Compound  Case  Method  Remark  Result
tetragonal (P42/nmc) HfO2 with N on 3.12% of the anion sites and compensating vacancies on 1.56% of the O sites  clamped to the polar phase's (111) plane at 0% biaxial strain, in its own lowest orientation, Hf32O61N2 cell  DFT-PBEsol  the same calculation in r2SCAN+rVV10 missed its lab check; the tetragonal cell is distorted, and is tetragonal only on average  mean strain-clamped static permittivity, electronic plus ionic 37.7; static permittivity normal to the film at fixed strain, with its fourfold axis at about 55° to the film's normal 33.7; lowest principal low-frequency permittivity at constant strain, electronic plus ionic 21.0; second-largest principal static permittivity at constant strain 39.4; largest principal static εr at constant strain 52.7
P21/c ZrO2 with 6.25% of the cations replaced by Y, charge-balanced by O vacancies at 1.56% site concentration  film constrained in plane to the (001) net of the polar phase, biaxially strained by +2%, own lowest-energy orientation, alloy modeled by one Zr30Y2O63 SQS  DFT-PBEsol  not checked against measurements  mean strain-clamped static permittivity, electronic plus ionic 20.1; εzz(0) at fixed strain, z along the film normal, long and twofold axes perpendicular to z 22.5; mean high-frequency relative permittivity 5.18; lowest principal low-frequency permittivity at constant strain, electronic plus ionic 17.4; second-largest principal static permittivity at constant strain 20.4; largest principal static εr at constant strain 22.5
anatase polymorph of TiO2 with 2 O-site vacancies and substitution of 2 Ti by Mg per 8 formula units  most stable of the configurations tested, unstressed P21 structure, axes as in ideal anatase with a ≤ b, single-domain constant-strain values at 0 K  r²SCAN+rVV10 with PBEsol's Born charges and ε∞  this method missed its lab check; the anatase cell is probably only metastable; the anatase cell is partly reconstructed  orientationally averaged static dielectric constant 18.9; a-axis static dielectric constant 15.8; static permittivity εb 18.4; c-axis static dielectric constant 22.3
anatase-type TiO2 with O-site co-doping by 1 N and 1 F per 16 formula units  lowest arrangement found, stress-free, space group Pmm2, the ideal anatase cell's axes a ≤ b, single domain at 0 K and fixed strain  r²SCAN+rVV10 with PBEsol's Born charges and ε∞  this method missed its lab check  orientationally averaged static dielectric constant 46.3; a-axis static dielectric constant 54.4; static permittivity εb 57.6; c-axis static dielectric constant 27.1
aluminum-substituted tetragonal ZrO2 (P42/nmc) with a cation doping level of 12.5%, a compensating vacancy concentration of 3.12% of O sites and sequential dopant filling of adjacent cation layers parallel to (010) of the ferroelectric phase  variable-cell relaxation to zero stress, Zr28Al4O62 supercell  DFT-HSE06  the same calculation in r2SCAN+rVV10 missed its lab check  mean strain-clamped static permittivity, electronic plus ionic 37.0; lowest principal low-frequency permittivity at constant strain, electronic plus ionic 22.9; second-largest principal static permittivity at constant strain 39.1; largest principal static εr at constant strain 49.2
P42/nmc-phase ZrO2 with 6.25% La and 6.25% Ga cation substitution, compensated by vacancies on 3.12% of the O sites  zero external stress, random alloy modelled by one Zr28La2Ga2O62 SQS  r²SCAN+rVV10  this method missed its lab check; the tetragonal cell is distorted, and is tetragonal only on average  mean strain-clamped static permittivity, electronic plus ionic 31.0; lowest principal low-frequency permittivity at constant strain, electronic plus ionic 26.1; second-largest principal static permittivity at constant strain 29.5; largest principal static εr at constant strain 37.4
CaTiO3 (perovskite)  (110)-oriented film under 0% biaxial strain, space group P-1, pseudocubic axes with a ≤ b, single domain, 0 K, constant strain  DFT (LDA)  the same calculation in r2SCAN+rVV10 missed its lab check; functionals disagree over twofold along one direction; r2SCAN+rVV10 overestimates undoped CaTiO3's permittivity  orientationally averaged static dielectric constant 185; static relative permittivity along the film normal 187; a-axis static dielectric constant 163; static permittivity εb 210; c-axis static dielectric constant 181
polar orthorhombic (Pca21) HfO2 with Nd on 6.25% of the cation sites and compensating vacancies on 1.56% of the O sites  (111) film at 0% biaxial strain, one quasi-random Hf30Nd2O63 cell  r²SCAN+rVV10  not checked against measurements  mean strain-clamped static permittivity, electronic plus ionic 21.7; κ along the surface normal of the film (static, fixed strain) 21.6; mean high-frequency relative permittivity 4.70; static dielectric constant along the long a axis at fixed strain 19.2; εb at fixed strain (static) 22.9; static k value along the polar c axis at fixed strain 22.8